Simulation summary

Within PBEsol+DMFT, La2FeAlO6 (I4/m) ((001) plane strained biaxially by +1.5%) (remark: not the ground state) is found to have a maximum long-time d-shell magnetic moment in the paramagnetic phase of 4.682 μ_B and a largest unscreened (instantaneous) d-shell local moment of 4.711 μ_B.

CaCo2Si2 (I4/mmm) (+2.4% (001) biaxial strain, out-of-plane dimension fixed) was studied in PBEsol+DMFT, where its maximum long-time d-shell magnetic moment in the paramagnetic phase equals 0.125 μ_B, its largest unscreened (instantaneous) d-shell local moment equals 1.367 μ_B and its quasiparticle mass enhancement 1/Z equals 1.272.

AgCuNi2O4 (P-6m2) was studied in PBEsol+DMFT, where its maximum long-time d-shell magnetic moment in the paramagnetic phase equals 1.181 μ_B, its largest unscreened (instantaneous) d-shell local moment equals 1.577 μ_B and its quasiparticle mass enhancement 1/Z equals 3.575.

Within PBEsol+DMFT, Ni2WCu (P4/mmm) is found to have a maximum long-time d-shell magnetic moment in the paramagnetic phase of 0.053 μ_B, a largest unscreened (instantaneous) d-shell local moment of 1.022 μ_B and a quasiparticle mass enhancement 1/Z of 1.254.

MnZn3Te4 (P-42m) ((110) plane strained biaxially by -0.8%) was studied in PBEsol+DMFT, where its maximum long-time d-shell magnetic moment in the paramagnetic phase equals 4.811 μ_B and its largest unscreened (instantaneous) d-shell local moment equals 4.831 μ_B.

Within PBEsol+DMFT, RuZnGaAl (F-43m) is found to have a maximum long-time d-shell magnetic moment in the paramagnetic phase of 0.114 μ_B, a largest unscreened (instantaneous) d-shell local moment of 1.373 μ_B and a quasiparticle mass enhancement 1/Z of 1.110.

BaNi2P2 (I4/mmm) was studied in PBEsol+DMFT, where its maximum long-time d-shell magnetic moment in the paramagnetic phase equals 0.064 μ_B, its largest unscreened (instantaneous) d-shell local moment equals 1.011 μ_B and its quasiparticle mass enhancement 1/Z equals 1.185.

Within PBEsol+DMFT, ZrWMoN2 (Cc) is found to have a maximum long-time d-shell magnetic moment in the paramagnetic phase of 0.067 μ_B, a largest unscreened (instantaneous) d-shell local moment of 1.716 μ_B and a quasiparticle mass enhancement 1/Z of 1.052.

Within PBEsol+DMFT, TaV2MoO6 (R3) (P = 2.5 GPa) is found to have a maximum long-time d-shell magnetic moment in the paramagnetic phase of 2.723 μ_B and a largest unscreened (instantaneous) d-shell local moment of 2.867 μ_B.

Within PBEsol+DMFT, TiIrPt (P6_3/mmc) is found to have a maximum long-time d-shell magnetic moment in the paramagnetic phase of 0.051 μ_B, a largest unscreened (instantaneous) d-shell local moment of 1.562 μ_B and a quasiparticle mass enhancement 1/Z of 1.042.

Within PBEsol+DMFT, TaNbAsP (Pmm2) is found to have a maximum long-time d-shell magnetic moment in the paramagnetic phase of 0.061 μ_B, a largest unscreened (instantaneous) d-shell local moment of 1.726 μ_B and a quasiparticle mass enhancement 1/Z of 1.044.

Within PBEsol+DMFT, Co3Zn (P4/mmm) is found to have a maximum long-time d-shell magnetic moment in the paramagnetic phase of 0.862 μ_B, a largest unscreened (instantaneous) d-shell local moment of 1.640 μ_B and a quasiparticle mass enhancement 1/Z of 2.465.

Within PBEsol+DMFT, CoTeI (Pmmn) (+2.4% strain applied along the [100] axis) is found to have a maximum long-time d-shell magnetic moment in the paramagnetic phase of 0.199 μ_B, a largest unscreened (instantaneous) d-shell local moment of 1.364 μ_B and a quasiparticle mass enhancement 1/Z of 1.530.

niobium monoxide (Pm-3m) ((110) plane strained biaxially by +1%) was studied in PBEsol+DMFT, where its maximum long-time d-shell magnetic moment in the paramagnetic phase equals 0.111 μ_B, its largest unscreened (instantaneous) d-shell local moment equals 1.585 μ_B and its quasiparticle mass enhancement 1/Z equals 1.136.

V3Te4 (P63/m) was studied in PBEsol+DMFT, where its maximum long-time d-shell magnetic moment in the paramagnetic phase equals 0.925 μ_B, its largest unscreened (instantaneous) d-shell local moment equals 2.139 μ_B and its quasiparticle mass enhancement 1/Z equals 2.015.

CoAlSi (P4/nmm) was studied in PBEsol+DMFT, where its maximum long-time d-shell magnetic moment in the paramagnetic phase equals 0.195 μ_B, its largest unscreened (instantaneous) d-shell local moment equals 1.327 μ_B and its quasiparticle mass enhancement 1/Z equals 1.326.